Calculated properties

[r2SCAN] MgK₄H₆ (P4/mnc): atomic volume = 19.4 Å^3/atom
[r2SCAN] OsAg₃I₂F₆ (C2/m): atomic volume = 20.7 Å^3/atom
[r2SCAN+U+rVV10] CrRb₂Br₂Cl₂ (Cmce): atomic volume = 30.3 Å^3/atom
[r2SCAN+U+rVV10] TiIn₂RbBr₆ (P-1): atomic volume = 34.6 Å^3/atom
[r2SCAN] Pd₃BaP₂ (C2/m): atomic volume = 18.5 Å^3/atom
[r2SCAN] CaSrGe₂O₆ (C2/c): atomic volume = 14.3 Å^3/atom
[r2SCAN] PtFe₂Ta (I-4m2): atomic volume = 14.1 Å^3/atom
[r2SCAN+rVV10] Tl2ThBr6 (P21/c): atomic volume = 35.4 Å^3/atom
[r2SCAN] Au₂GdO₄ (C2/c): atomic volume = 13.2 Å^3/atom
[r2SCAN] BaPaUO6 (P-31c): atomic volume = 18.4 Å^3/atom
[r2SCAN] PuCdF₅ (C2/c): atomic volume = 18.1 Å^3/atom
[r2SCAN] Zn₃Ta₂Ge (P6₃/mmc): atomic volume = 14.7 Å^3/atom
[r2SCAN] K5InO4 (Pmmn): atomic volume = 21.0 Å^3/atom
[r2SCAN+rVV10] AlBaRbTe₃ (Cmcm): atomic volume = 40.4 Å^3/atom
[r2SCAN] Sr2Pt3AuSn4 (P-4m2): atomic volume = 23.6 Å^3/atom
[r2SCAN] RuFeHf₂ (P4/mmm): atomic volume = 16.2 Å^3/atom